DFT results

Crystal, Symmetry, Functional, Main peak of electron energy loss by TDDFT [eV]
Cs2UCl6, "P-3m1, trigonal", time-dependent LDA, 22.6
BC2N, "Pmm2, orthorhombic", time-dependent LDA, 33.2
LiMgCl3, "C2/m, monoclinic", time-dependent LDA, 19.9
LiGd2S3, "C2/c, monoclinic", time-dependent LDA, 17.1
WB, Pnma, time-dependent r2SCAN, 26.8
gamma-MoC, "P-6m2, hexagonal", time-dependent LDA, 27.7
Mo2GaC MAX phase, P63/mmc, time-dependent LDA, 22.9
MoTc3Al2B4, "Cmcm, orthorhombic", time-dependent LDA, 24.6
Ba2Rh5B4, Fmmm, time-dependent LDA, 26.7
chalcopyrite MgSiP2, I-42d, time-dependent LDA, 16.5
Ba2AlNbO6, "Fm-3m, cubic", time-dependent r2SCAN, 28.1
AlB2, "P6/mmm, hexagonal", time-dependent r2SCAN, 22.5